With r²SCAN+rVV10, we obtain for BaAgP [P63/mmc, #194] a density of 5.95 g/cm³, an energy above competing phases of -62 meV/atom and a cohesive energy of 3.87 eV/atom.

Calculations on ZnAlP2N5 [Cm] with DFT-r2SCAN yield a density of 3.84 g/cm³, an energy above competing phases of 119 meV/atom and a cohesive energy of 4.66 eV/atom.

With DFT-r2SCAN, we obtain for LiAlSiAs2 [R3m, #160] a density of 3.37 g/cm³ and a cohesive energy of 3.54 eV/atom.

With DFT-r2SCAN, we obtain for AgBSe2 [Pna21, #33] a density of 5.93 g/cm³, an energy above competing phases of 71 meV/atom and a cohesive energy of 3.64 eV/atom.

With r²SCAN+rVV10, we obtain for NiGeS [Pbca, #61] a density of 6.12 g/cm³, an energy above competing phases of -75 meV/atom and a cohesive energy of 4.46 eV/atom.

With r²SCAN+rVV10, we obtain for GaSi3Se [P-3m1, #164] a density of 3.53 g/cm³, an energy above competing phases of 3 meV/atom and a cohesive energy of 4.30 eV/atom.

With DFT-r2SCAN, we obtain for Nd4Cd15S21 [P31m, #157] a density of 4.63 g/cm³ and an energy above competing phases of 34 meV/atom.

Calculations on Mn2Co4InSn [R-3m] with DFT-r2SCAN yield a density of 9.07 g/cm³, an energy above competing phases of 73 meV/atom, a cohesive energy of 3.93 eV/atom and a states at Fermi level of 0.75 per eV per atom.

Calculations on Ti2Ta2O9 [Cmmm, #65] with DFT-r2SCAN yield a density of 6.05 g/cm³, an energy above competing phases of 17 meV/atom and a cohesive energy of 7.09 eV/atom.

Calculations on Ag2TeS [Cmc21, #36] with r²SCAN+rVV10 yield a density of 6.43 g/cm³, an energy above competing phases of 70 meV/atom, a cohesive energy of 2.99 eV/atom and a states at Fermi level of 0.11 per eV per atom.

Calculations on CrBe7 [Fm-3m, #225] with DFT-r2SCAN yield a density of 2.78 g/cm³, a cohesive energy of 3.68 eV/atom and a states at Fermi level of 0.216 per eV per atom.

With r²SCAN+rVV10, we obtain for HgNbHS2 [P-6m2, #187] a density of 6.71 g/cm³, an energy above competing phases of 21 meV/atom and a cohesive energy of 3.98 eV/atom.

Calculations on InSbS [Pbam, #55] with r²SCAN+rVV10 yield a density of 5.21 g/cm³, an energy above competing phases of 25 meV/atom and a cohesive energy of 3.30 eV/atom.

In experiments on Sr2Nb2O7 (Cmc21), the density is 5.1 g/cm³ (X-ray density). With DFT-r2SCAN, we obtain for layered perovskite Sr2Nb2O7 [Cmc21, #36] a density of 5.14 g/cm³, an energy above competing phases of -9 meV/atom and a cohesive energy of 6.50 eV/atom.

With DFT-r2SCAN, we obtain for Ge2Te3 [P-31m, #162] a density of 5.69 g/cm³, an energy above competing phases of 25 meV/atom, a cohesive energy of 2.95 eV/atom and a states at Fermi level of 0.42 per eV per atom.

With DFT-r2SCAN, we obtain for ThAgPO [P4/nmm, #129] a density of 9.20 g/cm³, an energy above competing phases of -13 meV/atom and a cohesive energy of 5.83 eV/atom.

Calculations on Cs4HgGa12Sb6P4 [R-3, #148] with DFT-r2SCAN yield a density of 5.64 g/cm³, an energy above competing phases of 54 meV/atom and a cohesive energy of 2.81 eV/atom.

With r²SCAN+rVV10, we obtain for K10Sn(PO4)4 [P1, #1] a density of 2.87 g/cm³ and a cohesive energy of 4.72 eV/atom.

Calculations on Sn4O3S [R3] with r²SCAN+rVV10 yield a density of 5.64 g/cm³, an energy above competing phases of 172 meV/atom and a cohesive energy of 4.24 eV/atom.

With DFT-r2SCAN, we obtain for Fe2NiH [I4mm] a density of 7.88 g/cm³, an energy above competing phases of 49 meV/atom, a cohesive energy of 4.08 eV/atom and a states at Fermi level of 0.39 per eV per atom.

Experiment gives Al2SiO4F2 (topaz, Pnma) a density of 3.56 g/cm³ (white variety). With DFT-r2SCAN, we obtain for Al2SiO4F2 [P42/mnm, #136] a density of 3.92 g/cm³, an energy above competing phases of 219 meV/atom and a cohesive energy of 5.98 eV/atom.

Calculations on MgCoB4 [Cmmm, #65] with DFT-r2SCAN yield a density of 4.16 g/cm³, an energy above competing phases of 8 meV/atom, a cohesive energy of 5.44 eV/atom and a states at Fermi level of 0.13 per eV per atom.

Calculations on CdBe3Te4 [I-42m, #121] with DFT-r2SCAN yield a density of 5.31 g/cm³, an energy above competing phases of 40 meV/atom and a cohesive energy of 3.14 eV/atom.

Calculations on Cs4BeSb2 [R-3m, #166] with r²SCAN+rVV10 yield a density of 3.78 g/cm³, an energy above competing phases of 2 meV/atom and a cohesive energy of 2.32 eV/atom.

With r²SCAN+rVV10, we obtain for In6Ga4Te25 [C2/m, #12] a density of 5.86 g/cm³, an energy above competing phases of 8 meV/atom and a cohesive energy of 2.88 eV/atom.

Calculations on In6Se2S5 [P-1, #2] with DFT-r2SCAN yield a density of 5.53 g/cm³, a cohesive energy of 3.25 eV/atom and a states at Fermi level of 0.303 per eV per atom.

Calculations on LiLa2Lu5Pd4 [P4/mmm, #123] with DFT-r2SCAN yield a density of 9.19 g/cm³, an energy above competing phases of 42 meV/atom, a cohesive energy of 4.55 eV/atom and a states at Fermi level of 0.66 per eV per atom.

Calculations on SrCu4As3 [P4/mmm, #123] with DFT-r2SCAN yield a density of 6.80 g/cm³, an energy above competing phases of 14 meV/atom, a cohesive energy of 3.62 eV/atom and a states at Fermi level of 0.31 per eV per atom.

With DFT-r2SCAN, we obtain for KNiF5 [P21] a density of 3.47 g/cm³, an energy above competing phases of -27 meV/atom and a cohesive energy of 3.58 eV/atom.

Calculations on NiPt2Se3 [P42/mbc, #135] with DFT-r2SCAN yield a density of 9.96 g/cm³, an energy above competing phases of 83 meV/atom and a cohesive energy of 4.23 eV/atom.

With DFT-r2SCAN, we obtain for Li3Mg2In3 [P-4m2] a density of 4.21 g/cm³, an energy above competing phases of 40 meV/atom, a cohesive energy of 2.17 eV/atom and a states at Fermi level of 0.14 per eV per atom.

With r²SCAN+rVV10, we obtain for GeBr2Cl2 [F-43m, #216] a density of 3.14 g/cm³, an energy above competing phases of 24 meV/atom and a cohesive energy of 2.82 eV/atom.